| Formula | Space group | Case | Functional | Remark | Result |
|---|---|---|---|---|---|
| CaZn2O3 | Immm, no. 71 | - | DFT (r2SCAN) | - | hole effective mass (harmonic mean over directions) 1.140 m_e; GH 56.51 GPa; E_VRH 149.3 GPa; Hill-averaged Poisson ratio 0.321; longitudinal wave speed cL in a polycrystal 6.377 km/s |
| Nb7Ni6 mu phase | - | under an applied pressure of 20 GPa | DFT-PBEsol | - | theoretical electronic band gap 0.00 eV |
| BaZrPd2Sb2 | P-3m1, no. 164 | (0001) plane strained biaxially by -1.5% | hybrid DFT (HSE06) | - | DOS within ~0.2 eV of EF 0.316 states/eV per atom |
| ordered Sn3.5Si2.5C | R3m, no. 160 | - | PET-OMAD-S (machine-learned potential) | without LO-TO splitting | highest Γ-point phonon frequency 703 cm^-1 |
| Ge7C | Pmm2, no. 25 | - | optB88-vdW | - | theoretical electronic band gap 0.00 eV |
| SmMn2Sn2 | I4/mmm, no. 139 | - | hybrid DFT (HSE06) | - | DOS within ~0.2 eV of EF 0.177 states/eV per atom; spin polarization P close to the Fermi level 20.87 %; highest spin moment of any atom 5.962 Bohr magnetons |
| NbNi2 | Immm, no. 71 | +2.4% [001]/[100] shear strain | DFT (r2SCAN) | - | avg. NN distance rNN 2.555 Å; minimum first-shell coordination distance d_min of Ni 2.538 Å; maximum first-shell bond length around nickel 2.755 Å |
| Cd2Hg3ZnS6 | Cm, no. 8 | - | DFT (r2SCAN) | - | hole effective mass (harmonic mean over directions) 0.252 m_e |